DFT results

Mn1 O8 Sb1 Sn2 (space group #65)
functional: DFT-HSE06
DOS within ~0.4 eV of E$_F$: 0.000 states/eV per atom
largest single-site spin moment (m$_{max}$): 3.525 μB

Hf1 S2 Sn1 (space group #166), neutral S vacancy ($\mathrm{V_{S}}$), 36 atoms/cell
functional: HSE12s
DOS within ~0.4 eV of E$_F$: 0.408 states/eV per atom

Al10 Cu1 Mo1 (space group #2), neutral Cu antisite on the Al site ($\mathrm{Cu_{Al}}$) (next to 10 Al, 1 Cu and 1 Mo), 36 atoms/cell
functional: DFT-r2SCAN
DOS within ~0.4 eV of E$_F$: 0.450 states/eV per atom

Ni2 Si3 V1 (space group #160), neutral Si antisite on the Ni site ($\mathrm{Si_{Ni}}$) (next to 5 Si and 3 V), 24 atoms/cell
functional: rev-vdW-DF2
DOS within ~0.4 eV of E$_F$: 0.569 states/eV per atom

Fe1 Ir3 (space group #221), substitutional Pt on the Ir site ($\mathrm{Pt_{Ir}}$), dopant: Pt, 16.7%
functional: DFT-HSE06
remark: doubtful
DOS within ~0.4 eV of E$_F$: 0.525 states/eV per atom
largest single-site spin moment (m$_{max}$): 3.678 μB

In1 N1 Ti2 (space group #194), substitutional Sn on the Ti site ($\mathrm{Sn_{Ti}}$), 1 out of 16
functional: DFT-r2SCAN
DOS within ~0.4 eV of E$_F$: 0.490 states/eV per atom

S1 V1 (space group #187), substitutional Ti on the vanadium site ($\mathrm{Ti_{V}}$), 1 out of 18
functional: optB86b-vdW
DOS within ~0.4 eV of E$_F$: 0.732 states/eV per atom

ordered Hf$_{0.5}$Zr$_{0.5}$Ta$_{0.5}$Nb$_{0.5}$Sn (space group #5)
functional: DFT-PBEsol
DOS within ~0.4 eV of E$_F$: 0.569 states/eV per atom
isotropic shear modulus μ (Hill approximation): 41.53 GPa
aggregate Young's modulus Y (VRH): 113.3 GPa
energy of mixing ΔE$_{mix}$ (reference states: HfZrNb$_2$Sn$_2$ and HfZrTa$_2$Sn$_2$, both in space group I4mm): 0.063 meV atom⁻¹
Poisson's ratio (Voigt–Reuss–Hill average): 0.364
longitudinal acoustic velocity (polycrystalline average): 4.299 km/s